Calculated properties

| Crystal | Symmetry | System | Functional | Remark | Result | experiment |
|---|---|---|---|---|---|---|
| Pt$_{2}$Ag$_{2}$Zn | I4/mmm, No. 139 | - | vdW-DF3-opt1 | - | near-Fermi-level density of states (DOS, window half-width ≈ 0.2 eV) 0.297 states/eV per atom | - |
| Y$_{2}$Ni$_{2}$Ga | Immm, No. 71 | +0.75% biaxial strain in the (001) plane | PET-OMat-S (machine-learned potential) | without LO-TO splitting | highest optical phonon frequency at Γ 194 cm⁻¹ | - |
| HfZrTi$_{2}$S$_{8}$ | P3m1, No. 156 | -2% uniaxial strain along [11-20] | rVV10 | - | softest optical mode frequency at q = 0 (negative if unstable) -44.19 cm⁻¹ | - |
| Ca$_{2}$Bi$_{2}$O$_{7}$ | C2/m, No. 12 | on the lattice of Ca2V2O7 | DFT (r2SCAN) | doubtful | average ε$_{∞}$ 4.561; directionally averaged long-wavelength refractive index 2.136 | - |
| BaPt$_{2}$Zn$_{2}$ | I4/mmm, No. 139 | at 3 GPa | DFT (r2SCAN) | - | unit-cell edge length a 4.307 Å; unit-cell parameter c 10.92 Å; D$_{calc}$ 10.79 g cm⁻³; average distance from each atom to its closest neighbor 2.714 Å | - |
| Sr$_{5}$CaAg$_{4}$Zn$_{2}$ | C2/m, No. 12 | - | mBEEF | - | volume 29.6 A^3/atom | - |
| MgBe$_{3}$Se$_{4}$ | P-43m, No. 215 | - | AM05 | doubtful: it includes the strain energy of another functional's geometry | mixing energy relative to MgSe and BeSe in the F-43m structure 74.78 meV/atom | - |
| CsK4CuO2Se | P4/mmm | +0.75% uniaxial strain along [001] | r²SCAN+D3(BJ)-ATM | without LO-TO splitting | highest optical phonon frequency at Γ 637 cm⁻¹ | - |
| CaZn3Al | I4mm | - | optPBE-vdW | - | near-Fermi-level density of states (DOS, window half-width ≈ 0.2 eV) 0.444 states/eV per atom | - |
| Ga$_{2}$SbSe$_{4}$ | I4/m, No. 87 | on the lattice of Ga2SbS4 | DFT-PBEsol | - | near-Fermi-level density of states (DOS, window half-width ≈ 0.2 eV) 0.484 states/eV per atom | - |
| B-Nb$_{2}$O$_{5}$ | - | - | DFT (r2SCAN) | - | softest optical mode frequency at q = 0 (negative if unstable) 103.6 cm⁻¹ | - |
| YGaAl3N5 | Imm2 | +0.5% biaxial strain in the (100) plane | SevenNet-l3i5 (machine-learned potential) | - | energy difference ΔE with respect to the unstrained lattice 0.668 meV/atom; avg. in-plane stress (+ = tension) 1.746 GPa | - |
| AgInRuH$_{6}$ | P312, No. 149 | - | hybrid DFT (HSE06) | - | enthalpy of formation 0.05 eV/atom | - |
| Mg$_{3}$VO$_{4}$ | Cmmm, No. 65 | - | PET-OMat-S (machine-learned potential) | not the ground state | volume 10.0 A^3/atom | - |
| Mg$_{2}$AlNO$_{2}$ | Cmc2$_{1}$, No. 36 | - | DFT (r2SCAN) | - | static dielectric constant κ 6.7 | - |
| Rb$_{2}$Sc$_{2}$F$_{4}$Br$_{3}$Cl | I4mm, No. 107 | -3% biaxial strain in the (001) plane | hybrid DFT (HSE06) | - | calculated band-gap energy 5.13 eV | - |
| TiO2(B) | C2/m | +1% uniaxial strain along [010], other dimensions held | SCAN0 | - | calculated band-gap energy 5.39 eV | TiO2 (TiO2 (B), C2/m): band gap 3.0 eV (n-type) |
| RbBr$_{3}$ | P-1, No. 2 | - | DFT-PBEsol | - | volume 41.4 A^3/atom | - |
| Fe7Al2 | P-3m1 | at 3 GPa | DFT-PBEsol | without LO-TO splitting | highest optical phonon frequency at Γ 378 cm⁻¹ | - |
| MnIrTe | F-43m | - | DFT (r2SCAN) | - | Debye temperature Θ$_{D}$ from the average sound velocity 215.6 K | - |
| Sc$_{3}$NiAl$_{3}$Si$_{2}$ | P-62m, No. 189 | - | DFT-PBEsol | - | enthalpy of formation -0.78 eV/atom | - |
| Co$_{2}$N | Pnnm, No. 58 | - | PBEsol+DMFT | - | maximum long-time d-shell magnetic moment in the paramagnetic phase 0.291 μB; highest instantaneous on-site magnetic moment of the d electrons 1.549 μB; mass enhancement factor 1.639 | - |
| Sr$_{2}$ScNbO$_{6}$ | C2/m, No. 12 | - | DFT-PBEsol | without LO-TO splitting | highest optical phonon frequency at Γ 806 cm⁻¹ | - |
| TaNbW6 | P4/mmm | - | hybrid DFT (HSE06) | doubtful: the k-mesh, or the interpolation on it, may be too coarse | near-Fermi-level density of states (DOS, window half-width ≈ 0.2 eV) 0.302 states/eV per atom | - |
| BaAs$_{2}$InS$_{4}$ | I222, No. 23 | - | mBEEF | - | near-Fermi-level density of states (DOS, window half-width ≈ 0.2 eV) 0.212 states/eV per atom | - |
| Sc3Pd2Cu | P4/mmm | - | DFT (r2SCAN) | - | volume 17.6 A^3/atom | - |
| TiGaB | P-6m2, No. 187 | -1% biaxial strain in the (0001) plane | hybrid DFT (HSE06) | - | calculated band-gap energy 0.00 eV | - |
| Ba$_{6}$SrMg$_{2}$Ca$_{3}$ | Imm2, No. 44 | - | hybrid DFT (HSE06) | - | enthalpy of formation 0.05 eV/atom | - |
| layered hexagonal MgMoN$_{2}$ | - | +2% uniaxial strain along [0001] | DFT (r2SCAN) | - | avg. transverse strain ε$_{T}$ -0.222 % | - |
| ZnAlSbTe | R3m | +2% uniaxial strain along [1-100], other dimensions held | DFT (r2SCAN) | - | static dielectric constant κ 11.5 | - |
| Ir$_{2}$Si$_{3}$ | P-3m1, No. 164 | - | DFT (LDA) | without LO-TO splitting | highest optical phonon frequency at Γ 360 cm⁻¹ | - |
| MgVGe | P4/nmm, No. 129 | at 4 GPa | DFT (LDA) | - | volume 15.3 A^3/atom | - |